crystal & symmetry & system & method & remark & result & lab value \\
\hline
SrPtIn & P31m & - & OFR2 & - & density of states within about 0.4 eV of the Fermi level 0.502 states/eV per atom & - \\
HfZr2PtTe8 & P3m1 & neutral vacancy on the Zr sublattice (site 2 of 2), 36-atom supercell & r2SCAN+D3(BJ) & doubtful: the cell's symmetry or starting geometry may have kept it from a lower structure & mean outward shift of the defect site's first shell of neighbours 0.309 Å; largest shift of a host atom 0.778 Å & - \\
Ca2Ga2Al5 & P4/mmm & Si incorporated on the Ga sublattice, substituted fraction x = 1/8 & PBEsol & - & density of states within about 0.4 eV of the Fermi level 0.332 states/eV per atom & - \\
ZnSb2Te & R3m & I substituting for Te, 1 in 7 & r2SCAN+D3(BJ) & - & substitution energy 0.13 eV & - \\
UMoB4 & Cmmm & - & PET-OMat-S (machine-learned potential) & - & formation energy -0.56 eV/atom & - \\
Tl5F3Br2 & C2/m & - & PBEsol & - & theoretical widest gap near the Fermi level 2.087 eV; theoretical gap between filled and empty levels 2.087 eV & - \\
LaZr2Sn(001) surface & Cmcm & 6.6 Å thin film & PBEsol & - & density of states within about 0.2 eV of the Fermi level 1.385 states/eV per atom & - \\
rhombohedral V2O3(11-20) surface & - & 7.2 Å thin film & r2SCAN+D3(BJ) & doubtful & work function 4.18 eV & V2O3 (R-3c): work function = 4.9 eV (average for clean surface) \\